Mg₂Cs₃F₇ (space group I4/mmm, No. 139) by DFT (r2SCAN) -> E_form -3.4 eV atom⁻¹
PdNa₂Se₂ (space group Cmcm, No. 63) by DFT (r2SCAN) -> E_form -0.9 eV atom⁻¹
Ho2RhCu2 (space group P4/mbm) by DFT (r2SCAN) -> E_form -0.4 eV atom⁻¹
ZrNF (space group R-3m) by r2SCAN+D4 -> E_form -2.9 eV atom⁻¹
ferruccite (sodium fluoborate) by DFT (PBEsol) -> E_form -3.0 eV atom⁻¹; vs observed: formation enthalpy -3.1844 eV/atom (298 K)
GaAg₂Ho (space group Fm3̄m, No. 225) by DFT (r2SCAN) -> E_form -0.3 eV atom⁻¹
Cs2AgBiI6 (space group I4/m) by r2SCAN+rVV10 -> E_form -1.0 eV atom⁻¹
Pt₃LaSi (space group P4mm, No. 99) by DFT (r2SCAN) -> E_form -1.2 eV atom⁻¹
K2Cd3GeP4 (space group Cm) by r2SCAN+rVV10 -> E_form -0.3 eV atom⁻¹
Hg₄Rh (space group Im3̄m, No. 229) by DFT (PBEsol) -> E_form 0.0 eV atom⁻¹
hafnium diantimonide (space group I4/mcm, No. 140) by DFT (r2SCAN) -> E_form -0.5 eV atom⁻¹
GaPd₂Sr (space group P6₃/mmc, No. 194) by DFT (r2SCAN) -> E_form -0.7 eV atom⁻¹
PtPdK₂ (space group P4̄m2, No. 115) by optB86b-vdW -> E_form 0.1 eV atom⁻¹
Sr₂Li₅Sb₄ (space group Immm, No. 71) by r2SCAN+rVV10 -> E_form -0.8 eV atom⁻¹
LaNiPdAl5 (space group Imm2) by DFT (PBEsol) -> E_form -0.7 eV atom⁻¹
lithium calcium germanate (space group I4̄2m, No. 121) by DFT (r2SCAN) -> E_form -2.5 eV atom⁻¹